Simulation summary

| crystal | space group | theory | remark | bulk modulus [GPa] | observed |
|---|---|---|---|---|---|
| full-Heusler Ru<sub>2</sub>TiGe | - | PET-OMAD-S (machine-learned potential) | - | 227 | - |
| Zn<sub>2</sub>Au<sub>4</sub>HfMg | P4/mmm | DFT-PBEsol | - | 128 | - |
| FeCsF<sub>6</sub> | R-3m | HISS | - | 12 | - |
| GdSH | P63/mmc | DFT-PBEsol | - | 96 | - |
| Rh<sub>3</sub>La<sub>2</sub>Ge | R-3m | DFT-PBEsol | - | 137 | - |
| L11 AgSbTe<sub>2</sub> | - | DFT-PBEsol | - | 61 | AgSbTe2 (Fm-3m): bulk modulus = 45 GPa |
| Al<sub>3</sub>Co<sub>3</sub>V<sub>2</sub>NbLi<sub>3</sub> | Imm2 | DFT-PBEsol | - | 152 | - |
| LaRbO<sub>2</sub> | R3m | DFT-PBEsol | - | 67 | - |
| Al<sub>2</sub>Ti<sub>3</sub>La<sub>3</sub>C<sub>2</sub> | Fmmm | hybrid DFT (HSE06) | - | 90 | - |
| Nb3Mo3RuRh | No. 25 | PET-OMat-S (machine-learned potential) | - | 224 | - |
| Sn<sub>2</sub>Ni | Fm-3m | DFT-PBEsol | - | 95 | - |
| Co<sub>5</sub>Ag<sub>2</sub> | I4/mmm | DFT (r2SCAN) | doubtful: it relaxed to a cell whose proportions differ from the given one's by over 8% | 152 | - |